DFT results

AsSe₂ in #5 by r2SCAN -> phonon frequency ω of the strongest Raman-active mode with ω > 50 cm⁻¹ 107 cm-1, absolute Raman efficiency of the dominant line at wavenumbers greater than 50 cm⁻¹ 5626.0 10⁻⁹ per cm and steradian, combined scattering efficiency of all Raman peaks above 50 cm⁻¹ (longitudinal optical phonons omitted) 37267.3 10⁻⁹ per cm and steradian, fraction of the total integrated Raman intensity in the strongest peak 15 %, maximum zone-center phonon frequency without the nonanalytic correction 282 cm-1